DFT results

DFT-r2SCAN predicts that ZrPdSn (space group F-43m) has a volumetric mass density of 8.17 g/cm^3, an energy above the convex hull of competing phases of -165 meV per atom and a cohesive energy of 5.19 eV atom⁻¹. As measured, it has a density of 8.32 g/cm³ (AgAsMg type, powder, X-ray density). DFT-r2SCAN predicts that Li12AuPa3Se16 (space group C2) has a volumetric mass density of 5.35 g/cm^3, an energy above the convex hull of competing phases of 49 meV per atom and a cohesive energy of 3.86 eV atom⁻¹. DFT-r2SCAN predicts that Ca2In2O5 (space group Pnma) has a volumetric mass density of 5.07 g/cm^3, an energy above the convex hull of competing phases of 70 meV per atom and a cohesive energy of 4.98 eV atom⁻¹. DFT-r2SCAN gives Cd15Be8RuO24 (space group P1) a volumetric mass density of 6.45 g/cm^3, an energy above the convex hull of competing phases of 134 meV per atom and a cohesive energy of 4.20 eV atom⁻¹. DFT-r2SCAN gives PdPb2 (space group I4/mcm) a volumetric mass density of 12.20 g/cm^3, an energy above the convex hull of competing phases of -3 meV per atom, a cohesive energy of 3.46 eV atom⁻¹ and a DOS at E_F of 0.50 per eV per atom. DFT-r2SCAN gives Sc4Sb3Te (space group Cmmm) a volumetric mass density of 5.49 g/cm^3, a cohesive energy of 4.45 eV atom⁻¹ and a DOS at E_F of 0.292 per eV per atom. DFT-r2SCAN predicts that B11 TiAu (space group P4/nmm) has a volumetric mass density of 12.08 g/cm^3, an energy above the convex hull of competing phases of 6 meV per atom, a cohesive energy of 4.52 eV atom⁻¹ and a DOS at E_F of 0.51 per eV per atom. DFT-r2SCAN predicts that Sr2Bi2O2Te3 (space group C2/m) has a volumetric mass density of 6.49 g/cm^3, an energy above the convex hull of competing phases of -39 meV per atom and a cohesive energy of 3.82 eV atom⁻¹.